PET-OMat-S (machine-learned potential) gives orthorhombic Al6Rh5Pt (Cmmm) a mean atomic volume of 13.7 Å³ per atom.

r²SCAN gives Si5C3Sn2 (Cm) a mean atomic volume of 16.1 Å³ per atom.

MACE-MPA-0 (machine-learned potential) gives trigonal Al4CuNi (P-3m1) a mean atomic volume of 14.3 Å³ per atom.

r²SCAN predicts that tetragonal HgAg2SiSe4 (I-42m) has a mean atomic volume of 25.9 Å³ per atom.